compound & symmetry & case & theory & remark & result \\
\hline
CuAl5 & P-6m2, no. 187 & - & LAK & - & density of states N(E) averaged over approximately E_F ± 0.4 eV 0.376 states/eV per atom \\
(001)-oriented BaZnCl4 surface & Pbcn, no. 60 & 3.4 Å film & HSE12 & doubtful: it includes the strain energy of another functional's geometry & specific surface energy 0.19 J m-2 \\
Ca2NbN3 & Cmc21 & - & hybrid DFT (HSE06) & - & lattice constant a 11.32 Å; b 6.699 Å; c 5.106 Å \\
ordered Ga0.125Al0.875P0.5As0.5 & P1, no. 1 & neutral V_{P} defect (site 1 of 4), 32-atom cell & r2SCAN+D4 & doubtful: the moment doesn't fit the electron count, so bands are partly filled on this k-mesh & computed maximum gap around the Fermi energy 0.423 eV; computed highest occupied to lowest unoccupied eigenvalue gap 0.000 eV \\
(110)-oriented NiAu4Cu5 surface & P4/mmm, no. 123 & 4.1 Å film & DFT (PBEsol) & - & density of states N(E) averaged over approximately E_F ± 0.2 eV 0.642 states/eV per atom \\
Hf5Ga2Sb & Fmmm, no. 69 & neutral Hf_{i} defect, 32-atom cell & r2SCAN+SOC & - & density of states N(E) averaged over approximately E_F ± 0.4 eV 0.787 states/eV per atom \\
(010)-oriented Ta3Mo surface & Immm, no. 71 & 9.2 Å film & r2SCAN+SOC & - & density of states N(E) averaged over approximately E_F ± 0.2 eV 1.013 states/eV per atom \\
(100)-oriented FePdNi surface & I4mm, no. 107 & 6.5 Å film & DFT (PBEsol) & - & density of states N(E) averaged over approximately E_F ± 0.2 eV 0.963 states/eV per atom; spin polarisation in the vicinity of the Fermi level -66.07 % \\
(100)-oriented NaAgF2 surface & C2/m, no. 12 & 10.9 Å film & SevenNet-l3i5 (machine-learned potential) & - & specific surface energy 0.19 J m-2 \\
V5B2C & I4/mcm, no. 140 & neutral B_{i} defect, 32-atom cell, from the pure elements & DFT (r2SCAN) & - & ΔE_f 0.64 eV \\
Co2NiGa3 & P-3m1, no. 164 & - & DFT (PBEsol) & - & density of states N(E) averaged over approximately E_F ± 0.4 eV 0.618 states/eV per atom; spin polarisation in the vicinity of the Fermi level -3.94 %; Hill shear modulus 43.43 GPa; isotropic Young's modulus in the Voigt–Reuss–Hill (VRH) scheme 120.9 GPa; C11 298.9 GPa; C12 144.4 GPa \\
Ba2Pt6GaGe & R-3m, no. 166 & Rb_{Ba} defect, 1 in 6 & hybrid DFT (HSE06) & - & energy of substitution 2.08 eV \\
AuCr4GaS8 & F-43m, no. 216 & Zn_{Au} defect, 1 in 4 & hybrid DFT (HSE06) & not the ground state; doubtful & spin polarisation in the vicinity of the Fermi level -14.14 % \\
B2PSb & R3m & (11-20) surface, 8.6 Å film & hybrid DFT (HSE06) & - & electron affinity χ 4.46 eV \\
Y3Cu2Zn4 & - & (001)-oriented film, about 8 Å thick (on the ordered crystal's own axes), with Sc for the outermost Y & DFT (r2SCAN) & - & density of states N(E) averaged over approximately E_F ± 0.2 eV 0.885 states/eV per atom \\
RhNbSe2Te2 & Pm & sheet, 1 layer & r2SCAN+D3(BJ) & - & energy of cleavage 0.42 J m-2 \\